Computed values

Compound; Space group; System; Functional; Remark; Result
orthorhombic CeSr2S4; No. 55; -; a photodiode's simulation (drift-diffusion, with HSE06's gap and AMSET on r²SCAN's bands); for evenly absorbed light, since the calculation absorbs none; "photodetector bandwidth 0.09 GHz; J_sat 24.4 A/cm²"
Zn3Te2S; Cmc21; -; r²SCANh; -; net magnetic moment μ 0.00 μ_B/atom
tetragonal RuTa3; No. 123; spin-orbit: if heavy; the Boltzmann equation for a metal (on r²SCAN's electron-phonon coupling, with PBEsol's spin-orbit correction); -; "intrinsic (phonon-limited) resistivity ρe-ph at room temperature (r²SCAN plus SOC correction, if any) 9.07 μΩ cm; ρph(300 K) along the best-conducting direction (r2SCAN, SOC-corrected where applicable) 7.82 μΩ cm; ratio of worst-direction to best-direction resistivity in r2SCAN, after any SOC correction 1.71; electron MFP at room temperature (r²SCAN, incl. SOC correction if any) 16.1 nm; electron transport relaxation time τtr at room temperature (Drude model, r2SCAN, incl. any SOC correction) 20.1 fs; ρ(300 K) for 8 nm × 8 nm wire (r2SCAN, SOC-corrected where applicable) 26.2 μΩ cm"
tetragonal LaBaSbTe; No. 123; -; r2SCAN meta-GGA; -; formation energy per atom -1.72 eV/atom
Ac3NbO7; Cmm2; -; r2SCAN meta-GGA; -; cell volume per atom 16.7 Å3/atom
Li2CoMnV2(BO3)4; P2; -; HSE06 hybrid DFT; -; calculated minimum direct band gap 3.08 eV
hexagonal Gd2Si3O9; No. 193; -; r2SCAN meta-GGA; -; formation energy per atom -3.31 eV/atom
tetragonal Hf4ScC5 (310) surface; No. 87; -; r2SCAN meta-GGA; -; work function 4.48 eV
rhombohedral Ti3B2C2; No. 166; -; phonons alone in r²SCAN, at 300 K; -; electron MFP at room temperature from r²SCAN 26.8 nm
orthorhombic VHfO4; No. 29; -; r²SCAN+U; -; "elastic shear modulus 78 GPa; Young modulus 202 GPa"
trigonal Bi2CdYBaLi5Sb2; No. 156; -; r²SCANh; -; cell volume per atom 25.1 Å3/atom
RaSnO3; Pm-3m; -; HSE06 hybrid DFT; -; net magnetic moment μ 0.00 μ_B/atom
cubic HgTe3 (310) surface; No. 229; -; r²SCAN+rVV10; -; work function 4.63 eV
tetragonal Au2NaK2; No. 136; -; r2SCAN meta-GGA; -; cell volume per atom 30.8 Å3/atom
hexagonal GaLuO3; No. 185; -; r2SCAN meta-GGA; -; "lattice contribution to the thermal conductivity along a at room temperature (Boltzmann transport, r2SCAN functional) 14.30 W m-1 K-1; lattice thermal conductivity along the b axis at room temperature (BTE, r2SCAN) 14.30 W m-1 K-1; lattice thermal conductivity along [001] at room temperature obtained by solving the BTE with r2SCAN force constants 17.30 W m-1 K-1; Λ at κ_cum/κL = 0.5 (r2SCAN phonon BTE, 300 K) 141.4 nm; average lattice thermal conductivity κL at room temperature without isotope scattering (Boltzmann transport equation, r2SCAN) 15.33 W m-1 K-1; τ_4ph⁻¹/τ_tot⁻¹ for heat-carrying modes (r2SCAN-BTE, T = 300 K) 3.2 %"
hexagonal Ta3S4; No. 187; no spin; r2SCAN meta-GGA; -; formation energy per atom -0.95 eV/atom
rhombohedral SiBO3F; No. 146; -; r2SCAN meta-GGA; without LO-TO splitting; highest phonon wavenumber at q = 0 (without LO–TO splitting) 1317 cm⁻¹
monoclinic tetraphosphorus hexasulfide (101) surface; No. 14; -; r²SCAN+rVV10; -; surface energy γ 0.16 J m-2
hexagonal Ba3TlN3; No. 176; -; r2SCAN meta-GGA; -; formation energy per atom -0.33 eV/atom
LiLuFeH6; F-43m; temperature: 300; r2SCAN meta-GGA; -; lattice thermal conductivity along [001] at room temperature obtained by solving the BTE with r2SCAN force constants 6.15 W m-1 K-1
tetragonal Ta2Ca3Si; No. 129; -; r2SCAN meta-GGA; -; formation energy per atom -0.16 eV/atom
rhombohedral Rb2Cs2Se; No. 166; -; r2SCAN meta-GGA; -; "D_calc 2.49 g/cc; energy relative to competing phases 73 meV per atom; cohesive energy 1.78 eV/atom; electronic density of states at the Fermi level N(EF) 0.68 per eV per atom"
BaAg4Al; P-6m2; (11-20) surface; r2SCAN meta-GGA; -; work function 3.45 eV
wurtzite aluminum antimonide; -; temperature: 900, bands: hse06, carriers: electrons, doping: 19; strained cells' stresses (r²SCAN); -; P-wave modulus (AMSET input) 98 GPa